Calculated properties

[r²SCAN] CaCu (space group P63/mmc, #194): bulk elastic modulus = 31 GPa
[r²SCAN] ordered Sn0.25Ge0.5Si0.25Se2 (space group P-4, #81): median photon energy of the optical transitions = 5.112 eV
[r²SCAN] Ni3In2 (space group P-3m1): ΔHf = -0.03 eV/atom
[PET-OMat-S (machine-learned potential)] RbNa5As2 (space group Immm), +1% biaxial strain in the (010) plane: cell volume per atom = 33.3 Å^3/atom
[r²SCAN] CuGe2Sb3 (space group Cc, #9), under an applied pressure of 1 GPa: cell volume per atom = 27.3 Å^3/atom
[r²SCAN] IrSnTe (space group P21/c, #14): reciprocal of the direction-averaged inverse hole effective mass = 0.275 m_0, median photon energy of the optical transitions = 3.099 eV
[GGA-PBEsol] Mn2Fe3Pt5 (space group P4/mmm, #123), fixed Mn2Fe3Ni5 cell (remark: doubtful): transverse acoustic velocity vT in polycrystalline form = 3.817 km s⁻¹, Debye temperature ΘD from the average sound velocity = 574.8 K
[r2SCAN+D3(BJ)] C16H10ZnN4O2 (space group P-1) (remark: without LO-TO splitting): highest Γ-point phonon frequency = 3207 1/cm